Calculated properties

MoWSi4 [Cmmm]; r²SCAN; DOS within ~0.4 eV of EF 0.096 states/eV per atom
zinc-blende SiGe [F-43m]; GFN1-xTB (tight binding); bulk modulus 76 GPa
α-tin monoxide [P4/nmm], 2D sheet, 4-layer slab; optB88-vdW; ionisation energy 4.40 eV; vs lab value: SnO (P4/nmm): ionisation energy = 4.65 eV (film, p-type, measured in air, photoelectron spectroscopy in air)
SnTi3O8 [C222]; GGA-PBE; modulus of rigidity (Hill average) 48.22 GPa; Young's modulus (Voigt–Reuss–Hill average) 132.2 GPa; mixing enthalpy with respect to I41/amd SnO2 and I41/amd TiO2 19.82 meV atom⁻¹; νH 0.371; longitudinal acoustic velocity (polycrystalline average) 7.348 km s⁻¹; speed of sound (shear waves, polycrystal) 3.323 km s⁻¹
MnFeTe2 [P-3m1]; PET-OMat-S (machine-learned potential); modulus of rigidity (Hill average) 40.50 GPa; Young's modulus (Voigt–Reuss–Hill average) 97.23 GPa; elastic constant C11 106.0 GPa; elastic constant C12 17.57 GPa; elastic constant C13 36.05 GPa; elastic constant C33 95.79 GPa
TaHfN2 [Amm2], point defect Va(N)[0] (site 2 of 2), pure-element reservoirs, 36-atom supercell; r²SCAN (remark: doubtful: it includes the strain energy of another functional's geometry); ΔEf 3.11 eV
PtSi4 [P4/nbm], (101) face, 3.6 Å thick layer; GGA-PBEsol (remark: doubtful); DOS within ~0.2 eV of EF 0.271 states/eV per atom
NbPS [Immm], (001) face, 6.0 Å thick layer; r²SCAN; DOS within ~0.2 eV of EF 0.407 states/eV per atom
W2MoGeSi5 [I4mm], neutral Si vacancy (site 2 of 5), 36-atom cell, from the pure elements; GGA-PBEsol; ΔEf 2.20 eV
SnGeSeTe [R3m], (11-20) face, 4.2 Å thick layer; optB88-vdW; ionisation energy 5.10 eV
NiGa2S4 [P-3m1], sheet, 1 layer; vdW-DF-cx (remark: doubtful: the smearing may have much effect on the result); DOS within ~0.2 eV of EF 0.483 states/eV per atom; DOS spin polarization near EF -24.72 %; maximum local spin moment 0.973 Bohr magnetons
NiAs-type PtSn [P63/mmc]; GGA-PBE; DOS within ~0.4 eV of EF 0.397 states/eV per atom
1T-tin diselenide [P-3m1], 2D sheet, 1-layer-thick film; LDA; reciprocal of the direction-averaged inverse hole effective mass 0.346 mₑ
wurtzite aluminum nitride, point defect O(i)[0], supercell of 36 atoms; LDA; calculated largest spacing between adjacent energy levels near the Fermi level 4.097 eV; calculated E_LUMO − E_HOMO 4.097 eV; vs lab value: undoped AlN (wurtzite, P63mc): band gap = 5.9 eV (300 K)
AlGaIn2O6 [R3]; GGA-PBEsol; formation energy -2.06 eV atom⁻¹
Cu2SSe [P3m1]; PBE+D3(BJ); DOS within ~0.4 eV of EF 0.347 states/eV per atom
Si3Sn [P-4m2], point defect Si(Sn)[0], biaxially strained by +1.6% in the (001) plane, supercell of 32 atoms, silicon-rich; r²SCAN; ΔEf 0.37 eV
PbSn3Te4 [Pm-3m]; GGA-PBE; calculated E_LUMO − E_HOMO 0.075 eV
distrontium cuprate (Sr2CuO3) [Immm], (001) face, 6.3 Å thick layer; GGA-PBE (remark: doubtful); DOS within ~0.2 eV of EF 0.109 states/eV per atom
Al3PAs2 [P3m1], (11-20) face, 5.9 Å thick layer; GGA-PBEsol; ionisation energy 5.44 eV
WHfO4 [Cmmm], (010) face, 10.4 Å thick layer; GGA-PBEsol; avg. NN distance rNN 1.984 Å; slab thickness d between the centres of the outermost atoms 9.486 Å; closest atom–atom distance 1.907 Å
diamond-cubic germanium, (111) face, 13.3 Å thick hydrogen-passivated film; HSEsol; ionisation energy 4.82 eV
Si2CGe [P3m1], point defect Cu(i)[0], pure-element reservoirs, 32-atom supercell; MACE-MPA-0 (machine-learned potential); ΔEf 1.64 eV
Sc3GaO6 [R3]; r²SCAN (remark: doubtful: it includes the strain energy of another functional's geometry); formation energy -3.33 eV atom⁻¹